Simulation summary

According to HSE06, a nearest-neighbor Ca_Hf–F_i pair in monoclinic HfO2 (P21/c, No. 14) (net spin moment: 0 μB for charge -1, 1 μB for charge -2) (remark: the same atoms are lower as another defect; it has rearranged away from the named sites; one charge is never the lowest (negative U)) has a ΔQ (-1/-2) of 4.18 amu^½ Å and a maximum atomic displacement between charge states -1 and -2 of 0.52 Å.
At the HSE06 level, a C vacancy near the SiO2/4H-SiC(11-20) interface (4H-SiC region, 2.3 Å from interface no. 1, 4 Si in the site's first coordination shell) (remark: one site in one model; involves a charge that breaks a bond of the interface's own) shows a spin-only total magnetic moment of the supercell, charge state -1 of 1 μB, a shortest Si···Si separation across the vacancy, charge state -1 of 2.69 Å and a Hirshfeld spin moment of the Si atom carrying the most spin, charge state -1 of 0.36 μB.
At the r2SCAN level, interfacial Mg in the Ru(0001)/Ti-TiN(111) coincidence interface (Ti-terminated TiN) (A = 1.01 nm² per solute, coincidence lattice of 16:13 surface meshes, azimuthal rotation 13.9°, TiN strained by 0.3% and 0.3%) (remark: not checked against measurements; an idealized interface, with no sites tried inside the TiN; the conductor would break within itself first) shows a surface segregation energy, substitutional solute in bulk Ru to the Ru fracture surface, negative if bound of -1.74 eV.
At the rev-vdW-DF2//r2SCAN+rVV10 level, the etch step NF3(g) → F (on 1 Zn) + F (on 2 Zn) + NF (on 1 O), with the surface's Zn-O formed, and Zn-O parted (NF3 breaking its N-F bond) on clean wurtzite ZnO(10-10) surface (1.34 nm² supercell) (remark: not checked against measurements) shows an initial-state adsorption energy Ead (negative for binding) of -0.27 eV and a reaction energy from separated reactants to product of -2.75 eV.
At the optB88-vdW//rev-vdW-DF2 level, the reaction Ru(Me-amd)2(CO)2* → Ru(CH3NC(CH3)NCH2)(Me-amd)(CO)2* + H* on Ru(10-15) precovered with 5.9 CH3 per nm² (1.69 nm² cell, Me-amd: N,N'-dimethylacetamidinate) (remark: the same calculation in rev-vdW-DF2 missed its lab check on clean surfaces' barriers; the layer rearranges into a higher form than its reference, and a lower one may exist; the search may have missed a lower arrangement of the layer) shows an Ea from the adsorbed reactant of 1.01 eV, an apparent activation energy relative to the gas-phase reactant of -1.09 eV and a coverage-induced shift of the transition-state energy from its clean-surface value, both relative to the gas phase of 3.59 eV.
According to r2SCAN+rVV10, the reaction 1/2 Br2(g) → Br(surface) on initially bare Si(111), with adatoms and rest atoms (2×2), after adsorbing 1.3 Br per nm² (1.53 nm² cell) (remark: this method missed its lab check on metals) has an average ΔE of reaction over the coverage range from zero to the present coverage of -2.43 eV.
At the ωB97M-V/SMD//B3LYP-D4 level, the aqueous oxidation of the Si-P bond of SiH2(OH)-PH2 (a cluster model of phosphorus-doped silicon) by ClO⁻ (explicit solvation by 3 extra waters, 1 molar etchant, oxidation in more than one elementary step) (remark: this method missed its lab check) shows a ΔG of the reactant complex vs. separated reactants (25 °C) of 15.8 kJ/mol, a G(TS1) − G(separated reactants) for Si–O formation at 25 °C of 33.8 kJ/mol, a Gibbs energy of the addition intermediate at 25 °C measured from the isolated reactants of 23.8 kJ/mol, a Gibbs energy of the second transition state relative to the separated reactants, P–O forms, Si–P breaks and O–Cl breaks, 25 °C of 47.9 kJ/mol and a ΔGPC relative to isolated reactants (T = 25 °C) of -377.8 kJ/mol.
At the HSE06 level, H_i defect in amorphous In-Zn oxide, cation ratio In:Zn = 1:2 (sample #2 (156 atoms), Fermi level at the CBM, relative to ½H2) (remark: a learned potential made the glass; the activation energy is too high, to judge by measurements; corrected for the glass's own relaxation) shows an E_form,min + E_mig (long-range), charge +1 of -0.05 eV.
According to r2SCAN+rVV10, the band of the O-H stretch of weakly hydrogen-bonded OH bonded to Si (one mode per cell) at the reacting site before the step O-MoOCl3* + H2S → O-MoOCl2(SH)* + HCl (earlier: MoOCl4 binds at O-H and loses Cl as HCl) on α-cristobalite SiO2(101) slab bearing 4.9 single silanols (≡Si-OH) per square nanometer of surface (1.6 nm² supercell) has a mean internuclear distance r of the bonds taking part in the stretch of 0.962 Å, a longitudinal Cartesian force constant between the bonded atoms of 49.3 eV/Å² and a H···Cl hydrogen-bond length of 2.69 Å.
At the r2SCAN-D4//ωB97X-D3(BJ) level, the gas-phase dissociative ionization e⁻ + MnCp(CO)(CNMe) → MnCp(CNMe)⁺ + CO + 2 e⁻ (CNMe: methyl isocyanide) (remark: not checked against measurements; a ground state's spin is unsure) shows a thermochemical onset at 0 K of 6.88 eV.
At the r2SCAN level, a Zn atom (bonded to 4 O; 2.90 Å from the defect) at an O vacancy with one H 2.2 Å away (charge -1; as H on metal; the missing O was bonded to 4 Zn; the metals nearest to the vacant site are Zn at 1.6 Å, Zn at 1.6 Å, Zn at 1.9 Å, Zn at 2.3 Å and Zn at 3.4 Å) in In-Zn-O in the amorphous phase (In:Zn at. ratio 1:5) (remark: such values missed their lab check; a learned potential made the glass; it may ionize in a larger cell; metals trap two of the electrons, and in HSE06 such forms are almost never as stable as charge +1) shows a QCC C_Q for Zn-67 of -16.7 MHz and an EFG asymmetry parameter η of 0.65.
At the PBEsol level, CaO (Fm-3m, No. 225) ([110] tensile deformation with full transverse and shear relaxation) (remark: not checked against measurements; in r2SCAN an instability sets in before the peak) shows a nominal tensile strain at the stress maximum of 30 %.